Computed values

Compound	Space group	Case	Functional	Remark	Result
TaWGe	P31m	Mo substituting for Ta, 1 in 9	r2SCAN	-	ΔE_sub 0.92 eV
LaYCu2O4 (11-20)	P-3m1, no. 164	9.2-Å-thick slab	r2SCAN	-	E_vac − E_CBM 1.40 eV
PdPtGe	P31m, no. 157	-	rMS-RPBEl	-	N(E) within ~0.4 eV of E_F 0.229 states/eV per atom
W3MoC4	-	(100) thin film, ~7 Å thick ({11-20} of the parent hexagonal lattice)	mBEEF	-	vacuum work function 4.53 eV
Sb4SSe3Te2	Cm	neutral Se vacancy (site 2 of 3), 30-atom cell	HSE06+D3	-	mean radial shift ⟨Δr⟩ of the defect's first neighbours (negative if inward) -0.235 Å; largest atomic shift in the host crystal 0.385 Å
Sr2OTe	P4/nmm	P substituting for Te, 1 in 8	HISS	doubtful: differences from other cells or methods may come from unequal k-meshes, smearings or other settings	largest on-site spin moment 0.704 μ_B
AgZnPS2O2	C2, no. 5	-	r2SCAN	-	average electron effective mass 0.32 m_0
Sc2InSe (11-20)	R-3m, no. 166	3.6-Å-thick slab	HSE06	-	N(E) within ~0.2 eV of E_F 0.565 states/eV per atom